We ran MACE-MPA-0 (machine-learned potential) on K₂AcLaO₄ (potassium actinium lanthanum oxide) in P2/m and found that its lowest optical phonon at the zone centre (negative if imaginary) is 64.51 cm⁻¹.

When trigonal lithium hexafluorozirconate is calculated with r²SCAN+D3(BJ)-ATM, the lowest optical phonon at the zone centre (negative if imaginary) is 163.9 cm⁻¹, the mean electronic relative permittivity is 2.275, the long-wavelength refractive index (mean over directions) is 1.508 and the birefringence (extraordinary less ordinary index) is 0.008.

When RaSnF₆ (radium tin fluoride) in R3̄ (P = 6 GPa) is calculated with r²SCAN+D3(BJ), the lowest optical phonon at the zone centre (negative if imaginary) is 110.3 cm⁻¹, the mean electronic relative permittivity is 2.463, the long-wavelength refractive index (mean over directions) is 1.569 and the birefringence (extraordinary less ordinary index) is 0.029.

When InZrAg in P63/mmc is calculated with DFT (PBEsol), the lowest optical phonon at the zone centre (negative if imaginary) is 60.44 cm⁻¹, the resistivity from phonons at 300 K (in the basal plane) is 94.46 μΩ cm, the resistivity from phonons at 300 K (along c) is 14.66 μΩ cm, the electron-phonon coupling constant λ is 0.545 and the electrons' mean free path at 300 K is 3.578 nm.

We ran DFT (PBEsol) on Sr₆HfO₈ (strontium hafnium oxide) in Fm3̄m and found that its lowest optical phonon at the zone centre (negative if imaginary) is 67.95 cm⁻¹, its mean electronic relative permittivity is 3.661, its long-wavelength refractive index (mean over directions) is 1.913 and its birefringence (extraordinary less ordinary index) is 0.000.

We ran DFT (PBEsol) on Pd₃Ge₂ (palladium germanide) in P3̄m1 and found that its lowest optical phonon at the zone centre (negative if imaginary) is 69.82 cm⁻¹.

We ran optB88-vdW on hexagonal WSi2 in P6222 and found that its lowest optical phonon at the zone centre (negative if imaginary) is 137.7 cm⁻¹.

We ran r2SCAN meta-GGA on Tl₂PdHgBr₆ (thallium palladium mercury bromide) in C2/m and found that its lowest optical phonon at the zone centre (negative if imaginary) is 21.22 cm⁻¹, its mean electronic relative permittivity is 4.681 and its long-wavelength refractive index (mean over directions) is 2.164.

We ran r2SCAN meta-GGA on the Ti-Cu-Ag compound Ti₂CuAg₃ in P6̄m2 (+1.5% equibiaxial strain in (112̄0)) and found that its lowest optical phonon at the zone centre (negative if imaginary) is 36.82 cm⁻¹.

When KRhSe₂ (potassium rhodium selenide) in P3̄m1 is calculated with PET-OMat-S (machine-learned potential), the lowest optical phonon at the zone centre (negative if imaginary) is 90.87 cm⁻¹.

We ran SevenNet-l3i5 (machine-learned potential) on ZnPtH₆ (zinc platinum hydride) in R3̄ and found that its lowest optical phonon at the zone centre (negative if imaginary) is 53.46 cm⁻¹.

When VNO₅ in P4/nmm is calculated with r²SCAN+D3(BJ), the lowest optical phonon at the zone centre (negative if imaginary) is -148.7 cm⁻¹.

When AlB₃As₄ in R3m is calculated with MACE-MPA-0 (machine-learned potential), the lowest optical phonon at the zone centre (negative if imaginary) is 63.95 cm⁻¹.

We ran MACE-MPA-0 (machine-learned potential) on Hf₃CO₂ in Immm and found that its lowest optical phonon at the zone centre (negative if imaginary) is 42.59 cm⁻¹.

When MgHgZnCdTe₄ in Cm is calculated with SevenNet-l3i5 (machine-learned potential), the lowest optical phonon at the zone centre (negative if imaginary) is 21.81 cm⁻¹.

When the Hf-Mg compound Hf₃Mg₂ in R3̄m is calculated with DFT (PBEsol), the lowest optical phonon at the zone centre (negative if imaginary) is 81.28 cm⁻¹.

We ran DFT (PBEsol) on Sc₆P₃TeSe₂ in C2/m (lattice parameters set to Sc₆As₃TeSe₂ values) and found that its lowest optical phonon at the zone centre (negative if imaginary) is 99.75 cm⁻¹.

We ran r2SCAN meta-GGA on Ge₂C₃ in R3m and found that its lowest optical phonon at the zone centre (negative if imaginary) is 105.0 cm⁻¹.

We ran r2SCAN meta-GGA on CaMn2P2 in P-3m1 and found that its lowest optical phonon at the zone centre (negative if imaginary) is 133.8 cm⁻¹.

When Hf₂Pt₂Se₇Te in P3m1 is calculated with r²SCAN+rVV10, the lowest optical phonon at the zone centre (negative if imaginary) is 16.16 cm⁻¹.

When Ga₃AlAs₂Sb₂ in Pmm2 is calculated with HSE06 hybrid DFT, the lowest optical phonon at the zone centre (negative if imaginary) is 55.50 cm⁻¹.

When BaSr₂ZrSn₂O₉ in P3m1 is calculated with rigid-ion Morse (force field), the lowest optical phonon at the zone centre (negative if imaginary) is 87.49 cm⁻¹.

We ran SevenNet-l3i5 (machine-learned potential) on SbGa₂Al₂N₅ in R3m and found that its lowest optical phonon at the zone centre (negative if imaginary) is 36.65 cm⁻¹.

When In₂Al₄P₃As₃ in P3m1 is calculated with PET-OMAD-S (machine-learned potential), the lowest optical phonon at the zone centre (negative if imaginary) is 36.45 cm⁻¹.

When AlBN₂ in P4̄m2 (P = 5 GPa) is calculated with r2SCAN meta-GGA, the lowest optical phonon at the zone centre (negative if imaginary) is 250.8 cm⁻¹, the mean lattice thermal conductivity at 300 K is 145.6 W/(m K), the lattice thermal conductivity across the c axis at 300 K is 168.0 W/(m K), the lattice thermal conductivity along the c axis at 300 K is 100.7 W/(m K) and the mean lattice thermal conductivity at 300 K with a single isotope of each element is 150.0 W/(m K).

When BaRuSb in P4/nmm is calculated with r2SCAN meta-GGA, the lowest optical phonon at the zone centre (negative if imaginary) is 74.60 cm⁻¹.

We ran PET-MAD-S 1.6 (machine-learned potential) on Cu2HgGeSSe3 in Cm and found that its lowest optical phonon at the zone centre (negative if imaginary) is 39.21 cm⁻¹.

When graphite (carbon) in P6₃/mmc is calculated with r²SCAN+rVV10, the lowest optical phonon at the zone centre (negative if imaginary) is 46.93 cm⁻¹.

We ran rVV10 on ZrV₂S₅Se in Cm and found that its lowest optical phonon at the zone centre (negative if imaginary) is 60.84 cm⁻¹.

We ran PET-MAD-S 1.6 (machine-learned potential) on Be₂Cd₂STe₃ in Pmm2 and found that its lowest optical phonon at the zone centre (negative if imaginary) is 30.10 cm⁻¹, its mean lattice thermal conductivity at 300 K is 3.913 W/(m K) and its mean lattice thermal conductivity at 300 K with a single isotope of each element is 4.011 W/(m K).

When ZrTiO₄ (zirconium titanate) in Pc (lattice parameters set to HfZrO₄ values) is calculated with r2SCAN meta-GGA, the lowest optical phonon at the zone centre (negative if imaginary) is 93.12 cm⁻¹.

When In2Ga2AlAs5 in I-4m2 (+1.6% biaxial strain in the (001) plane) is calculated with PET-OMat-S (machine-learned potential), the lowest optical phonon at the zone centre (negative if imaginary) is 47.86 cm⁻¹.